First-principles data

According to r²SCAN on HSE06 geometries, a substitutional manganese impurity at the silicon site in 4H-SiC (space group P6_3mc) (4H polytype, charge +1, spin 1, on the hexagonal site of Si, about C3v symmetry, nucleus: C with 4 Si at 1.87 to 1.90 Å, 3.61 Å from the atom with the most spin, mean of 3 alike) (remark: may be spin-contaminated; in a test radical the isotropic part was over 25% off the all-electron value) has an isotropic ¹³C hyperfine coupling a of 0.58 MHz and an axial ¹³C hyperfine coupling b (A∥ = a + 2b) of 0.51 MHz.